With the RPA on formation and cohesion (on PBEsol's orbitals), we obtain for CsCl-type LiAu (space group Pm-3m) a cohesive energy E_coh from ACFDT-RPA of 2.84 eV/atom and a formation energy E_f at the RPA level of -0.50 eV/atom.

Calculations on Li4Sn (space group Imma) with r2SCAN yield a magnetization M of 0.07 μB per atom.

With DD-RSH-CAM, we obtain for Ca3PCl3 (space group Pm-3m) a theoretical electronic band gap of 3.72 eV.

Calculations on BaPdGe (space group P213) with r2SCAN yield a volumetric mass density of 6.67 g cm⁻³, an energy relative to competing phases of -102 meV atom⁻¹, an E_coh of 4.16 eV/atom and a DOS at EF of 0.22 per eV per atom.

With r2SCAN, we obtain for SrGe(BO3)2 (space group Pa-3) (spin-paired calculation) a volumetric mass density of 4.58 g cm⁻³ and an E_coh of 5.98 eV/atom.

With r2SCAN, we obtain for La2Ni15Rh2 (space group R-3m) a max. atomic moment of 0.67 μB, a saturation magnetisation μ_0M_s of 0.45 T, an absolute value of the spin polarization at EF of 64 % and a lowest energy among non-FM spin configurations, referenced to FM of 39 meV per magnetic atom.

Calculations on CoCrBr4 (space group P21212) with r2SCAN+U+rVV10 yield a ΔHf of -0.77 eV/atom.

Calculations on ScAg2 (space group I4/mmm) with r2SCAN yield a ΔHf of -0.29 eV/atom.

Experiment gives BaBr2 (Pnma) a formation enthalpy of -758 kJ/mol, or -2.62 eV/atom (298 K). Calculations on orthorhombic BaBr2 (space group Pnma) with r2SCAN+rVV10 yield a ΔHf of -2.56 eV/atom.

Calculations on NaNi2O4 (space group P2/m) with r2SCAN (remark: the magnetic order is undecided) yield a max. atomic moment of 0.83 μB, a saturation magnetisation μ_0M_s of 0.15 T and a lowest energy among non-FM spin configurations, referenced to FM of 0.0 meV per magnetic atom.

Calculations on Sb3AsO6 (space group P21) with PBE yield a ΔHf of -1.26 eV/atom.

With r2SCAN, we obtain for Li3SCl (space group R3m) a theoretical electronic band gap of 4.17 eV.

Calculations on TiI2F2 (space group R3) with r2SCAN+rVV10 yield a theoretical electronic band gap of 1.32 eV.

With HSE06, we obtain for RbLiSc2S4 (space group R-3m) a theoretical lowest direct bandgap of 3.70 eV.

Calculations on NaAlS2 (space group Pna21) with r2SCAN+rVV10 yield a ΔHf of -1.41 eV/atom.

Calculations on TaN2H (space group Pnma) with r2SCAN+D4 yield a ΔHf of -0.91 eV/atom.